## PtNi3Cu2Al4 (space group P3m1)
GGA-PBEsol results
density of states within about 0.2 eV of the Fermi level: 0.516 states/eV per atom

## Hf3InN4 (space group Pm-3m)
AM05 results
density of states within about 0.2 eV of the Fermi level: 0.317 states/eV per atom

## Ni3Cu3Sn2 (space group R-3m)
LDA results
density of states within about 0.2 eV of the Fermi level: 0.435 states/eV per atom

## MgCu2-type ZrW2, +0.75% biaxial strain parallel to (001)
GGA-PBE results
density of states within about 0.2 eV of the Fermi level: 0.471 states/eV per atom
energy relative to the unstrained cell: 1.874 meV/atom
mean in-plane stress, positive in tension: 2.256 GPa

## HfSiP2I2 (space group Pm), 0.5 GPa
LDA results
density of states within about 0.2 eV of the Fermi level: 0.131 states/eV per atom

## MgCu4O5 (space group R-3m)
WC results
density of states within about 0.2 eV of the Fermi level: 0.777 states/eV per atom
largest spin moment on one atom: 0.000 μB

## rutile VO2, +1.6% biaxial strain parallel to (001)
GGA-PBEsol results
density of states within about 0.2 eV of the Fermi level: 0.542 states/eV per atom
largest spin moment on one atom: 0.986 μB
mean in-plane stress, positive in tension: 6.753 GPa

## SnCuPF (space group P4/mmm)
GGA-PBE results
density of states within about 0.2 eV of the Fermi level: 0.150 states/eV per atom
mean Fermi velocity: 11.79 10⁵ m/s